Calculated properties

compound & symmetry & theory & remark & ΔE$_{f}$ [eV/atom] \\
\hline
HfZrC2 & R-3m & DFT (PBE) & doubtful: it includes the strain energy of another functional's geometry & -1.0 \\
ordered HfS$_{0.5}$Se$_{1.5}$ & Pm & r²SCAN+rVV10 & doubtful: it includes the strain energy of another functional's geometry & -1.6 \\
BiK$_{2}$SbTe$_{4}$ & C2/m & DFT (PBE) & doubtful: it includes the strain energy of another functional's geometry & -0.6 \\
PbGeSSe & Pmn21 & PET-OMAD-S (machine-learned potential) & - & -0.4 \\
ordered GeSn$_{1.5}$Si$_{0.5}$N$_{4}$ & Pm & SevenNet-l3i5+D3(BJ) (machine-learned potential) & - & -0.1 \\
FeSrCO$_{2}$ & P4/mmm & DFT (PBE) & doubtful: it includes the strain energy of another functional's geometry & -0.8 \\
NbLuO$_{4}$ & I4$_{1}$/amd & MACE-MPA-0 (machine-learned potential) & - & -3.2 \\
Hg$_{3}$Ag$_{3}$ScZr & Pm & r²SCAN+D3(BJ) & doubtful: it includes the strain energy of another functional's geometry & -0.2 \\